DFT results

PET-OMat-S (machine-learned potential) predicts that cubic ordered FeSi0.75Ge0.25 (Im-3m) has a bulk modulus K of 224 GPa.
PET-OMAD-S (machine-learned potential) predicts that hexagonal Mg4Pt2GaSi (P-6m2) has a bulk modulus K of 95 GPa.
PBEsol gives monoclinic K4H2ClBr (P2/m) a bulk modulus K of 15 GPa.
MACE-MPA-0+D3(BJ) (machine-learned potential) predicts that rhombohedral RbKPtH2 (R3m) has a bulk modulus K of 20 GPa.
PET-OMat-S (machine-learned potential) gives trigonal ordered Ti1.5Zr0.5CAs (P3m1) a bulk modulus K of 164 GPa.
PBEsol predicts that MgTiF6 (Fm-3m) has a bulk modulus K of 81 GPa.
PET-OMAD-S (machine-learned potential) predicts that cubic LiRhIn2 (Fm-3m) has a bulk modulus K of 98 GPa.
PBEsol predicts that BaPdH2 (R-3m) has a bulk modulus K of 31 GPa.
optB88-vdW gives NiSiGe (F-43m) a bulk modulus K of 115 GPa.
PBEsol predicts that tetragonal ordered In0.5Al0.5Sb0.25As0.75 (P-4m2) has a bulk modulus K of 59 GPa.
PBEsol predicts that CuBSSe (I212121) has a bulk modulus K of 114 GPa.
MACE-MPA-0 (machine-learned potential) predicts that orthorhombic KCuS (Cmcm) has a bulk modulus K of 36 GPa.
r²SCAN predicts that triclinic ordered In0.5Ga0.5Se (P-1) has a bulk modulus K of 18 GPa.
HSE06 gives tetragonal CaMgPtGe2 (I-4m2) a bulk modulus K of 85 GPa.
SevenNet-l3i5 (machine-learned potential) predicts that tetragonal BaCd2AgZn (I4mm) has a bulk modulus K of 38 GPa.
PET-MAD-S 1.6+D3(BJ) (machine-learned potential) gives rhombohedral CdMg6S7 (R3m) a bulk modulus K of 60 GPa.
r²SCAN gives MoSi2-type FeAl2 (I4/mmm) a bulk modulus K of 165 GPa.
SevenNet-l3i5 (machine-learned potential) predicts that Na2S5 (C2/m) has a bulk modulus K of 24 GPa.
PET-OMat-S (machine-learned potential) predicts that SrCaIr2Si2 (P4mm) has a bulk modulus K of 52 GPa.
PBEsol predicts that monoclinic KNa2PO3S (Cm) has a bulk modulus K of 36 GPa.
PBEsol predicts that monoclinic HfNb (P21/m) has a bulk modulus K of 136 GPa.
PBEsol gives tetragonal IrCuMg4 (P4/mmm) a bulk modulus K of 58 GPa.
PET-OMat-S (machine-learned potential) predicts that tetragonal YV2Ge2 (I4/mmm) has a bulk modulus K of 118 GPa.
PBEsol gives rhombohedral ordered Mg1.5Hg0.5IrCu3 (R3m) a bulk modulus K of 138 GPa.
PBEsol gives orthorhombic Y2Pt2Au (Immm) a bulk modulus K of 126 GPa.
HSE06 predicts that tetragonal Fr2NaBiH2F4 (I4/mmm) has a bulk modulus K of 26 GPa.
PBEsol gives tetragonal CaMg3Sc2Ag6 (I4mm) a bulk modulus K of 68 GPa.
PBEsol predicts that trigonal ZrMo2SiC4 (P3m1) has a bulk modulus K of 204 GPa.
PET-OMat-S (machine-learned potential) gives Sr2Rh3Sn (R-3m) a bulk modulus K of 88 GPa.
PBEsol gives monoclinic ScHf3Zr (Cm) a bulk modulus K of 94 GPa.
PBEsol predicts that hexagonal W3VC4 (P-6m2) has a bulk modulus K of 377 GPa.
PET-OMAD-S (machine-learned potential) gives Cs4KH5 (R-3m) a bulk modulus K of 10 GPa.